DFT results

r²SCAN gives Mn$_{7}$As$_{3}$P in Amm2 a density of states N(E) averaged over approximately E$_{F}$ ± 0.4 eV of 0.526 states/eV per atom, a spin polarization P close to the Fermi level of -11.12 %, a largest atomic spin magnetic moment of 4.050 Bohr magnetons and an excess enthalpy over a mechanical mixture of P-6m2 Mn$_{7}$P$_{4}$ and P-6m2 Mn$_{7}$As$_{4}$ of 23.65 meV atom⁻¹.

GGA-PBEsol predicts that Y4AlSe2 in Cmcm has a density of states N(E) averaged over approximately E$_{F}$ ± 0.4 eV of 0.682 states/eV per atom, a VRH shear modulus G of 29.79 GPa, an isotropic Young's modulus in the Voigt–Reuss–Hill (VRH) scheme of 78.33 GPa, a ν$_{VRH}$ of 0.315, an isotropic aggregate V$_{P}$ of 4.679 km/s and a transverse sound velocity v$_{t}$ of the polycrystalline aggregate of 2.432 km/s.

LDA predicts that P substituting for C in Sc8C3Se3O in R-3m (1 in 6) has a density of states N(E) averaged over approximately E$_{F}$ ± 0.4 eV of 0.426 states/eV per atom.

r²SCAN predicts that a neutral vacancy on the Ca sublattice (VCa) in Ca$_{2}$Pt$_{4}$Al$_{3}$Si in P-4m2 (30-site supercell) has a density of states N(E) averaged over approximately E$_{F}$ ± 0.4 eV of 0.440 states/eV per atom.

optB86b-vdW gives a neutral vacancy on the Ag sublattice (VAg) in Pd$_{2}$AgZn in P4/mmm (32-site supercell) a density of states N(E) averaged over approximately E$_{F}$ ± 0.4 eV of 0.265 states/eV per atom.

rMS-RPBEl gives a neutral Ca-on-Au antisite in Ca2Pd3Au in R-3m (24-atom cell) a density of states N(E) averaged over approximately E$_{F}$ ± 0.4 eV of 0.412 states/eV per atom.

GGA-PBEsol gives Pb at the Ir position (PbIr) (site 4 of 4) in monoclinic barium iridate in C2/m (1-in-6 replacement) a density of states N(E) averaged over approximately E$_{F}$ ± 0.4 eV of 0.472 states/eV per atom, a spin polarization P close to the Fermi level of -1.40 %, a net spin magnetisation per cell of 0.422 Bohr magnetons and a largest atomic spin magnetic moment of 0.101 Bohr magnetons.

r²SCAN predicts that a neutral vacancy on the Ag sublattice (VAg) (site 1 of 5) in ordered Ag$_{3}$In$_{0.25}$Al$_{0.75}$ in P4/mmm (32-site supercell) has a density of states N(E) averaged over approximately E$_{F}$ ± 0.4 eV of 0.310 states/eV per atom.

rVV10 predicts that a neutral Zn antisite on the Bi site (ZnBi) in Ti$_{6}$ZnBi in Pm-3 (32-site supercell) has a density of states N(E) averaged over approximately E$_{F}$ ± 0.4 eV of 1.410 states/eV per atom.

SCAN+rVV10 predicts that Sb at the Si position (SbSi) in A15 trimolybdenum silicide (1-in-8 replacement) has a density of states N(E) averaged over approximately E$_{F}$ ± 0.4 eV of 0.471 states/eV per atom.

optPBE-vdW predicts that a neutral vacancy on the Ni sublattice (VNi) in Ru$_{2}$CoNi$_{2}$Al$_{5}$ in P4/mmm (40-site supercell) has a density of states N(E) averaged over approximately E$_{F}$ ± 0.4 eV of 0.510 states/eV per atom, a spin polarization P close to the Fermi level of 3.58 % and a largest atomic spin magnetic moment of 0.467 Bohr magnetons.

HSE predicts that HfZrNbN$_{3}$ in P-6m2 has a density of states N(E) averaged over approximately E$_{F}$ ± 0.4 eV of 0.155 states/eV per atom.